| Crystal | Space group | Theory | Result |
|---|---|---|---|
| orthorhombic Ca8Pt3Au2 | Cmmm | r2SCAN | ε″ (interband, 3 eV) 3.9; ε″ (interband, 5 eV) 4.3 |
| Ca4Ag2N | I41/amd | r2SCAN | ε″ (interband, 3 eV) 4.9; ε″ (interband, 5 eV) 3.7 |
| hexagonal AlZr4N2S | P-6m2 | r2SCAN | ε″ (interband, 0.5 eV) 49; ε″ (interband, 0.75 eV) 42; ε″ (interband, 1 eV) 36; ε″ (interband, 1.25 eV) 24; ε″ (interband, 1.5 eV) 22; ε″ (interband, 2 eV) 18 |
| tetragonal La2ScSi2 | P4/mbm | r2SCAN | ε″ (interband, 3 eV) 14; ε″ (interband, 5 eV) 8.9 |
| tetragonal Sc2IrAl | P4/mmm | r2SCAN | ε″ (interband, 0.5 eV) 16; ε″ (interband, 0.75 eV) 12; ε″ (interband, 1 eV) 15; ε″ (interband, 1.25 eV) 18; ε″ (interband, 1.5 eV) 21; ε″ (interband, 2 eV) 23 |
| cubic Ca3Rh4Ge4 | I-43m | r2SCAN | ε″ (interband, 3 eV) 9.1; ε″ (interband, 5 eV) 6.1 |
| La2CuZn | Fm-3m | r2SCAN | ε″ (interband, 0.5 eV) 38; ε″ (interband, 0.75 eV) 30; ε″ (interband, 1 eV) 21; ε″ (interband, 1.25 eV) 25; ε″ (interband, 1.5 eV) 24; ε″ (interband, 2 eV) 19 |
| orthorhombic NiRuIr | Ama2 | r2SCAN | ε″ (interband, 3 eV) 26; ε″ (interband, 5 eV) 7.6 |
| hexagonal YIr3Cu2 | P6/mmm | r2SCAN | ε″ (interband, 0.5 eV) 103; ε″ (interband, 0.75 eV) 83; ε″ (interband, 1 eV) 55; ε″ (interband, 1.25 eV) 43; ε″ (interband, 1.5 eV) 43; ε″ (interband, 2 eV) 25 |
| Y3Ni4Zn2 | C2/m | r2SCAN | ε″ (interband, 0.5 eV) 84; ε″ (interband, 0.75 eV) 52; ε″ (interband, 1 eV) 35; ε″ (interband, 1.25 eV) 24; ε″ (interband, 1.5 eV) 21; ε″ (interband, 2 eV) 18 |
| orthorhombic Hf4CuC2 | Cmcm | r2SCAN | ε″ (interband, 3 eV) 9.5; ε″ (interband, 5 eV) 8.0 |
| tetragonal SrAu3Ge | P4/nmm | r2SCAN | ε″ (interband, 3 eV) 6.8; ε″ (interband, 5 eV) 4.6 |
| tetragonal TbFe2Si2 | I4/mmm | r2SCAN | ε″ (interband, 0.5 eV) 41; ε″ (interband, 0.75 eV) 32; ε″ (interband, 1 eV) 26; ε″ (interband, 1.25 eV) 23; ε″ (interband, 1.5 eV) 20; ε″ (interband, 2 eV) 15 |
| cubic YCu4Zn | F-43m | r2SCAN | ε″ (interband, 0.5 eV) 51; ε″ (interband, 0.75 eV) 40; ε″ (interband, 1 eV) 30; ε″ (interband, 1.25 eV) 29; ε″ (interband, 1.5 eV) 28; ε″ (interband, 2 eV) 27 |
| tetragonal Sc4RuCu | P4/mmm | r2SCAN | ε″ (interband, 0.5 eV) 65; ε″ (interband, 0.75 eV) 54; ε″ (interband, 1 eV) 30; ε″ (interband, 1.25 eV) 27; ε″ (interband, 1.5 eV) 21; ε″ (interband, 2 eV) 13 |
| orthorhombic YMg6Ag6 | Immm | r2SCAN | ε″ (interband, 0.5 eV) 153; ε″ (interband, 0.75 eV) 74; ε″ (interband, 1 eV) 34; ε″ (interband, 1.25 eV) 18; ε″ (interband, 1.5 eV) 12; ε″ (interband, 2 eV) 6.9 |
| tetragonal Ru2GeSi | P4/mmm | r2SCAN | ε″ (interband, 3 eV) 22; ε″ (interband, 5 eV) 6.1 |
| Sc3RhCu | Cmcm | r2SCAN | ε″ (interband, 3 eV) 8.2; ε″ (interband, 5 eV) 10 |
| monoclinic K3La2ThS6 | C2/m | r²SCAN+rVV10 | ε″ (interband, 0.5 eV) 0.87; ε″ (interband, 0.75 eV) 0.78; ε″ (interband, 1 eV) 1.2; ε″ (interband, 1.25 eV) 0.95; ε″ (interband, 1.5 eV) 0.61; ε″ (interband, 2 eV) 1.6 |
| rhombohedral Sr2Au6Ga3 | R-3c | r2SCAN | ε″ (interband, 0.5 eV) 70; ε″ (interband, 0.75 eV) 76; ε″ (interband, 1 eV) 57; ε″ (interband, 1.25 eV) 37; ε″ (interband, 1.5 eV) 24; ε″ (interband, 2 eV) 19 |
| cubic MgTiPdZn | F-43m | r2SCAN | ε″ (interband, 3 eV) 9.3; ε″ (interband, 5 eV) 13 |
| CaPdPb | Pnma | r2SCAN | ε″ (interband, 0.5 eV) 67; ε″ (interband, 0.75 eV) 44; ε″ (interband, 1 eV) 24; ε″ (interband, 1.25 eV) 23; ε″ (interband, 1.5 eV) 18; ε″ (interband, 2 eV) 11 |
| Hf2Nb2Pd | I4/mmm | r2SCAN | ε″ (interband, 0.5 eV) 89; ε″ (interband, 0.75 eV) 61; ε″ (interband, 1 eV) 54; ε″ (interband, 1.25 eV) 32; ε″ (interband, 1.5 eV) 24; ε″ (interband, 2 eV) 25 |
| rhombohedral Ba3Pd2Pt7 | R-3m | r2SCAN | ε″ (interband, 0.5 eV) 58; ε″ (interband, 0.75 eV) 37; ε″ (interband, 1 eV) 27; ε″ (interband, 1.25 eV) 34; ε″ (interband, 1.5 eV) 23; ε″ (interband, 2 eV) 26 |